Task: estimate the MS-B86bl result for RhCoAl<sub>2</sub> (110) (Fm-3m) (4.1 Å film).
Answer: work function 4.69 eV

Task: estimate the PET-MAD-S 1.6 (machine-learned potential) result for Li<sub>2</sub>TeF<sub>6</sub> (P-31m) (remark: without LO-TO splitting).
Answer: highest zone-center phonon 513 cm-1

Task: estimate the DFT (PBEsol) result for ilmenite NiTiO<sub>3</sub> (11-20) (R-3) (10.0 Å film) (remark: not the ground state).
Answer: largest spin moment on one atom 1.519 μB

Task: estimate the DFT (PBEsol) result for a slab cut parallel to the (010) plane of Nb<sub>3</sub>Ru (about 9 Å thick ({110} on the underlying cubic axes), with V for the outermost Nb).
Answer: mean distance to the nearest neighbour 2.537 Å, height between the outermost atoms 6.341 Å and distance from a replaced site to the nearest atom of the rest of the film 2.460 Å

Q: What does r²SCAN+SOC give for Sb replacing Si (SbSi) in LiAlSi (F-43m) (1 in 16)?
A: The substitution energy is 0.35 eV.

Q: What does HSE06 hybrid DFT give for a neutral Mo vacancy (VMo) in TaNb<sub>2</sub>W<sub>2</sub>Mo (Amm2) (24-atom cell)?
A: The density of states within about 0.4 eV of the Fermi level is 0.683 states/eV per atom.

Q: What does DFT (PBEsol) give for a neutral Ga vacancy (VGa) (4-fold site) in Sr<sub>2</sub>Zn<sub>4</sub>Ga<sub>3</sub>Ge (C222) (30-atom cell, from the pure elements)?
A: The formation energy is 0.80 eV.

Task: estimate the HSE06 hybrid DFT result for a neutral F vacancy (VF) (2-fold site) in Rb<sub>2</sub>NaNbOF<sub>5</sub> (I4mm) (30-atom cell, from the pure elements) (remark: doubtful: it includes the strain energy of another functional's geometry).
Answer: formation energy 6.47 eV